compound	space group	case	theory	result
ordered Hf<sub>0.5</sub>Zr<sub>0.5</sub>O<sub>2</sub>	I4<sub>1</sub>/a	[001] axis strained by +1.5%, remaining dimensions unchanged	DFT-r2SCAN	mean distance to the nearest neighbour 2.047 Å; shortest distance from O to its first shell of neighbours 2.041 Å; longest distance from O to its first shell of neighbours 2.079 Å
Ti<sub>2</sub>Nb<sub>2</sub>CN<sub>3</sub>	I4/mmm	+2.4% [110]/[001] shear strain	DFT (LDA)	mean distance to the nearest neighbour 2.132 Å; shortest distance from Nb to its first shell of neighbours 2.144 Å; longest distance from Nb to its first shell of neighbours 2.152 Å